Calculated properties

Q: What does CAM-B3LYP give for Cd<sub>2</sub>HgS<sub>2</sub>Te (space group #156)?
A: The computed smallest valence-to-conduction band gap at the same k-point is 2.647 eV.